Simulation summary

rhombohedral Gd2SeP (R-3m), biaxially strained by +1.5% in the (0001) plane by DFT (PBEsol) => lattice parameter along the a axis 4.079 Å, unit cell dimension c 19.70 Å, calculated density 7.450 g/cm^3, ⟨dNN⟩ 2.841 Å, distance from selenium to the closest atom in its first coordination shell 2.933 Å, largest Se–ligand distance in the first coordination shell 2.933 Å
trigonal ScBP2 (P-3m1), under an applied pressure of 2.5 GPa by AM05 => near-Fermi-level density of states (DOS, window half-width ≈ 0.2 eV) 0.272 states/eV per atom
Sc2AlN3 (Immm), +1.5% biaxial strain in the (001) plane by r2SCAN meta-GGA => atomic volume 10.7 Å^3/atom
Ruddlesden–Popper Li2SrNb2O7 (Cmcm), under uniaxial strain of -0.5% in the [010] direction by DFT (PBE) => calculated direct gap Eg,dir 1.790 eV
LiAlSn2O6 (R3), +2.4% biaxial strain in the (0001) plane by DFT (PBEsol) => calculated direct gap Eg,dir 2.298 eV
hexagonal zirconium titanium vanadium nitride (ZrTiVN) (P-6m2), biaxially strained by -3% in the (0001) plane by vdW-DF2 => atomic volume 14.6 Å^3/atom
rhombohedral cadmium nickel oxide (CdNiO2) (R-3m), same cell size and shape as MgNiO2 by DFT (PBEsol) => largest single-site spin moment (m_max) 1.469 μ_B
cubic barium tin oxide (BaSnO3) (Pm-3m), same cell size and shape as SrSnO3 by DFT (PBE) (remark: without LO-TO splitting) => ω_max(Γ) 624 cm^-1 [experimental value: BaSnO3 (cubic perovskite, Pm-3m): highest zone-centre phonon = 723 cm⁻¹ (single crystal, LO3 mode, flux-grown, far-IR spectroscopy)]
rhombohedral ordered CdGe0.5Si0.5O3 (R3) by HSE06@PBE => calculated band gap 3.36 eV
orthorhombic ordered Mo0.75W0.25S2 (Pmm2), biaxially strained by -0.8% in the (010) plane by PBE+D3(BJ) => hole effective mass mh* harmonically averaged over directions 0.739 m0, strain energy per atom 2.218 meV/atom, average in-plane normal stress (+ tensile, − compressive) -2.375 GPa
hexagonal Cu2OSe (P-6m2) by DFT (PBEsol) (remark: doubtful) => near-Fermi-level density of states (DOS, window half-width ≈ 0.4 eV) 0.501 states/eV per atom, spin polarisation of the electronic states near the Fermi level -13.08 %
NbAlB4 (Pmmm) by LAK => ΔEf -0.31 eV per atom